DFT results

In, (111) film, about 9 Å thick, with Ag for the outermost In by PBE → computed VBM–CBM gap 0.00 eV